Simulation summary

At the HSE06 level, a Mn–Ca defect pair (Mn_{Ga}–Ca_{Ga}) in wurtzite gallium nitride (charge -1, spin 2, about Cs symmetry, nucleus: Ga with 4 N at 1.92 to 1.96 Å, 3.21 Å from the atom with the most spin, mean of 2 alike) (remark: the isotropic part lacks core polarization) shows a principal ⁶⁹Ga hyperfine value (smallest in size) of 12.9 MHz, a principal ⁶⁹Ga hyperfine value (middle in size) of 13.8 MHz and a principal ⁶⁹Ga hyperfine value (largest in size) of 16.3 MHz.
According to HSE06, Ir on Ga's site in β-Ga2O3 [C2/m] (charge +1, spin 1/2, on the Ga site with 6 O at a mean 2.00 Å, about Cs symmetry, nucleus: Ga with 4 O at 1.82 to 1.88 Å, 3.37 Å from the atom with the most spin, mean of 2 alike) (remark: the isotropic part lacks core polarization) has a principal ⁶⁹Ga hyperfine value (smallest in size) of -14.7 MHz, a principal ⁶⁹Ga hyperfine value (middle in size) of -15.3 MHz and a principal ⁶⁹Ga hyperfine value (largest in size) of -16.4 MHz.